At the rev-vdW-DF2 level, a 3-atom Bi cluster on Si(111), with one H on each top Si atom (lowest form found, unreacted with the surface) (remark: the same calculation in r2SCAN+rVV10 missed its lab check; rests on an intact structure that is metastable against reacting with the surface) shows an island binding energy per atom with respect to well-separated adatoms (> 0 if bound) of 1.68 eV and an E_detach (one atom to an isolated adatom) of 2.23 eV.

At the DFT (PBEsol) level, a 4-atom W cluster on bare WC(0001), ending in W (lowest form found, unreacted with the surface) (remark: the same calculation in r2SCAN+rVV10 missed its lab check) shows an island binding energy per atom with respect to well-separated adatoms (> 0 if bound) of 0.74 eV, an E_detach (one atom to an isolated adatom) of 1.66 eV, a formation energy per atom relative to the bulk metal of 1.46 eV, a per-atom atomization energy of the supported cluster, to free atoms and the bare surface of 7.68 eV and an energy to split into supported clusters of 2 and 2 atoms of 2.00 eV.

According to r2SCAN+rVV10, Ru_3 cluster on the clean MgO(100) surface (lowest-lying isomer found, unreacted with the support) (remark: this method missed its lab check) has an island binding energy per atom with respect to well-separated adatoms (> 0 if bound) of 1.83 eV, an E_detach (one atom to an isolated adatom) of 2.90 eV, a formation energy per atom relative to the bulk metal of 3.51 eV and a per-atom atomization energy of the supported cluster, to free atoms and the bare surface of 3.16 eV.

At the RPBE level, Pt_3 cluster on the clean Ta-terminated θ-TaN(0001) surface (lowest-lying isomer found, unreacted with the support) (remark: the same calculation in r2SCAN+rVV10 missed its lab check) shows an island binding energy per atom with respect to well-separated adatoms (> 0 if bound) of -0.11 eV, an E_detach (one atom to an isolated adatom) of -0.09 eV, a formation energy per atom relative to the bulk metal of -1.56 eV and a per-atom atomization energy of the supported cluster, to free atoms and the bare surface of 6.38 eV.

According to rev-vdW-DF2, Pt_4/hydroxylated α-Al₂O₃(0001) with 15.3 μ-OH per nm² (lowest-lying isomer found, unreacted with the support) (remark: the same calculation in r2SCAN+rVV10 missed its lab check) has an island binding energy per atom with respect to well-separated adatoms (> 0 if bound) of 1.45 eV, a formation energy per atom relative to the bulk metal of 2.42 eV and an energy to split into supported clusters of 2 and 2 atoms of 2.52 eV.

According to DFT (PBEsol), a 4-atom Mo cluster on Mo(110) (lowest form found, unreacted with the surface) (remark: the same calculation in r2SCAN+rVV10 missed its lab check) has an island binding energy per atom with respect to well-separated adatoms (> 0 if bound) of 0.46 eV, an E_detach (one atom to an isolated adatom) of 0.90 eV, a formation energy per atom relative to the bulk metal of 0.73 eV, a per-atom atomization energy of the supported cluster, to free atoms and the bare surface of 6.39 eV and an energy to split into supported clusters of 2 and 2 atoms of 0.91 eV.

At the RPBE level, Ir ad-cluster of 3 atoms on Ta(110) (lowest-lying isomer found, unreacted with the support) (remark: the same calculation in r2SCAN+rVV10 missed its lab check) shows an island binding energy per atom with respect to well-separated adatoms (> 0 if bound) of -0.19 eV, a formation energy per atom relative to the bulk metal of -0.89 eV and a per-atom atomization energy of the supported cluster, to free atoms and the bare surface of 7.42 eV.

According to DFT (PBEsol), Au4 cluster on defective freestanding 1L-MoS₂, with 1 of every 16 top-face S atoms missing (lowest-lying isomer found, unreacted with the support) (remark: the same calculation in r2SCAN+rVV10 missed its lab check; each separated part has a vacancy of its own) has an island binding energy per atom with respect to well-separated adatoms (> 0 if bound) of -0.48 eV, an E_detach (one atom to an isolated adatom) of -0.59 eV and an energy to split into supported clusters of 2 and 2 atoms of -0.42 eV.